With HSE06 (partly with r²SCAN force constants) + T-matrix and Boltzmann transport, we obtain for the point defect Fe_{C} in 3C-silicon carbide (charge +3, 3 unpaired electrons, Fe relaxed off the site, like an interstitial beside a vacancy, no free-carrier scattering, 1e20 defects/cm³) (remark: the same calculation in r2SCAN missed its lab check on dopants that give free carriers; leaves out scattering by the defect's spin or reorientation; may not be converged in the phonon mesh; from a small supercell, whose images affect the defect strongly) a lattice thermal conductivity κ_L at 300 K in the mass-only approximation for defect scattering of 286 W/m·K.

Calculations on Cr on Ge's site in zinc-blende GeSi (F-43m) (ordered model, charge -1, 3 unpaired electrons, no free-carrier scattering) with PBEsol (partly with r²SCAN force constants) + T-matrix and Boltzmann transport (remark: the same calculation in r2SCAN missed its lab check on dopants that give free carriers; leaves out scattering by the defect's spin or reorientation; rough, as its electronic state depends on the k-points; the real, disordered material conducts heat much less well) yield a lattice thermal conductivity at 300 K for a defect concentration of 1 × 10¹⁷ cm⁻³ of 106 W/m·K, a κ_lat(300 K) at a defect concentration of 1×10¹⁸ cm⁻³ of 94.5 W/m·K, a phonon thermal conductivity at 300 K and a defect density of 1 × 10¹⁹ cm⁻³ of 62.3 W/m·K, a κ_latt(300 K) at a defect concentration of 1×10²⁰ cm⁻³ of 23.8 W/m·K and a lattice thermal conductivity at 300 K for a defect concentration of 1 × 10²¹ cm⁻³ of 6.59 W/m·K.